Calculated properties

Crystal  Space group  Method  Remark  ΔH_mix from the Fm3̄m end members Au and Ag [meV atom⁻¹]
L12 Ag3Au  Pm-3m  SCAN  doubtful: it includes the strain energy of another functional's geometry  -68.17